crystal, system, functional, remark, result
"HfO2 (amorphous, 6.7 surface OH per nm²)", "N atom (bonded to H and 2 C, and to Hf of the surface) of intact adsorbed HNEt2, θ = 0.84 nm⁻²", r2SCAN+rVV10, "one small patch, and a learned potential made the glass", bond length N-H 1.02 Å; bond length N-C 1.48 Å; bond length N-Hf (to the surface) 2.47 Å; height above the adsorbate-free surface's top heavy atom -1.1 Å
"hydroxylated bixbyite In2O3(111), with 3.4 bridging OH per nm²", "N atom (in H3N2; bonded to 2 H and N, and to In of the surface) of the adsorbed product of the step OH* + N2H4 → NHNH2* + H2O, coverage 0.56 per nm²", r2SCAN+rVV10, the product may have lower forms, bond length N-H 1.02 Å; bond length N-N 1.46 Å; bond length N-In (to the surface) 2.39 Å; height above the adsorbate-free surface's top heavy atom 0.4 Å